{"compound": "B8O3S6", "space_group": "C2", "method": "r²SCAN+rVV10", "formation energy per atom [eV/atom]": -1.08}
{"compound": "AgScTe3", "space_group": "Cmcm, No. 63", "system": "treated as non-magnetic", "method": "r²SCAN+rVV10", "formation energy per atom [eV/atom]": -0.63}
{"compound": "LiLa2FeO6", "space_group": "R-3, No. 148", "method": "r²SCAN+U", "formation energy per atom [eV/atom]": -2.76}
{"compound": "Ba2GeO3", "space_group": "P21/c, No. 14", "method": "DFT (r2SCAN)", "formation energy per atom [eV/atom]": -2.49}
{"compound": "NaLi4Sc6Cr3O6(CO3)10", "space_group": "P-1", "method": "DFT (r2SCAN)", "formation energy per atom [eV/atom]": -2.32}
{"compound": "BaLaO2", "space_group": "R-3m, No. 166", "method": "DFT (r2SCAN)", "formation energy per atom [eV/atom]": -2.94}
{"compound": "YMoSbO7", "space_group": "P-1, No. 2", "method": "r²SCAN+rVV10", "formation energy per atom [eV/atom]": -2.38}
{"compound": "Ge2MoN4", "space_group": "P63/mmc, No. 194", "method": "DFT (r2SCAN)", "formation energy per atom [eV/atom]": -0.34}
{"compound": "chromium(III) vanadate", "space_group": "Cc, No. 9", "method": "r²SCAN+U", "formation energy per atom [eV/atom]": -2.33}
{"compound": "IrTaO5", "space_group": "Pnma, No. 62", "method": "r²SCAN+rVV10", "formation energy per atom [eV/atom]": -1.97}
{"compound": "CrRuAl3", "space_group": "P4mm", "method": "DFT (r2SCAN)", "formation energy per atom [eV/atom]": -0.50}
{"compound": "ZnNi2GeO5", "space_group": "C2/m", "method": "r²SCAN+U", "formation energy per atom [eV/atom]": -1.59}
{"compound": "MoGe3P5", "space_group": "P63/mmc, No. 194", "method": "r²SCAN+rVV10", "formation energy per atom [eV/atom]": -0.16}
{"compound": "BiAl3O6", "space_group": "P21/c, No. 14", "method": "r²SCAN+rVV10", "formation energy per atom [eV/atom]": -2.85}
{"compound": "Y2TiSnO6", "space_group": "R-3, No. 148", "method": "r²SCAN+rVV10", "formation energy per atom [eV/atom]": -3.23}
{"compound": "Cu2MoO6", "space_group": "Pbcn, No. 60", "method": "DFT (r2SCAN)", "formation energy per atom [eV/atom]": -1.15}
{"compound": "Li3O", "space_group": "Pm-3m", "method": "DFT (r2SCAN)", "formation energy per atom [eV/atom]": -1.31}
{"compound": "Fe2GeO5", "space_group": "P2/m, No. 10", "method": "hybrid DFT (HSE06)", "formation energy per atom [eV/atom]": -1.65}
{"compound": "Ti3C", "space_group": "P42/mnm, No. 136", "method": "DFT (r2SCAN)", "formation energy per atom [eV/atom]": -0.48}
{"compound": "NaHg4SbTe3", "space_group": "I-4c2, No. 120", "method": "r²SCAN+rVV10", "formation energy per atom [eV/atom]": -0.25}
{"compound": "Na2NiSc2O5", "space_group": "R3m, No. 160", "method": "DFT (r2SCAN)", "formation energy per atom [eV/atom]": -2.68}
{"compound": "HfMoC2", "space_group": "R3m, No. 160", "method": "DFT (r2SCAN)", "formation energy per atom [eV/atom]": -0.53}
{"compound": "Sc2CrMoN5", "space_group": "P-1, No. 2", "method": "DFT (r2SCAN)", "formation energy per atom [eV/atom]": -1.19}
{"compound": "Th2BTe", "space_group": "R-3m", "method": "r²SCAN+rVV10", "formation energy per atom [eV/atom]": -0.86}
{"compound": "ScPd2Bi", "space_group": "Fm-3m", "method": "r²SCAN+rVV10", "formation energy per atom [eV/atom]": -0.70}
{"compound": "Cu3RuO4", "space_group": "P-1, No. 2", "method": "DFT (r2SCAN)", "formation energy per atom [eV/atom]": -0.76}
{"compound": "MgHf3Mo", "space_group": "P3, No. 143", "method": "DFT (r2SCAN)", "formation energy per atom [eV/atom]": -0.03}
{"compound": "ScS2", "space_group": "P-1", "method": "r²SCAN+rVV10", "formation energy per atom [eV/atom]": -1.79}
{"compound": "BiPtTiO6", "space_group": "P212121, No. 19", "method": "HSE06+D3", "formation energy per atom [eV/atom]": -1.52}
{"compound": "ScC3Bi4", "space_group": "P3m1, No. 156", "method": "r²SCAN+rVV10", "formation energy per atom [eV/atom]": -0.11}
{"compound": "GeMoSe5", "space_group": "P-1, No. 2", "method": "r²SCAN+rVV10", "formation energy per atom [eV/atom]": -0.43}
{"compound": "Hg3(BH4)2Te2", "space_group": "C2, No. 5", "method": "r²SCAN+rVV10", "formation energy per atom [eV/atom]": 0.01}